Calculated properties

Calculations on tetragonal Nb2MnRu in P4/mmm with r2SCAN meta-GGA yield a L* value of 82, an a* coordinate in CIELAB color space of -4, a colour coordinate b* of 1 and a metric chroma C*_ab of 4.
With r2SCAN meta-GGA, we obtain for cubic La12Co6Cu in Im-3 a V_zz at the La nucleus of -9.29 ×10²¹ V/m², an EFG asymmetry (La) of 0.29, an unsigned quadrupole coupling constant (QCC) of La of 46.3 MHz, a max. NQR freq. (La) of 9.83 MHz, a V_zz at the Co nucleus of -3.27 ×10²¹ V/m² and an EFG asymmetry (Co) of 0.23.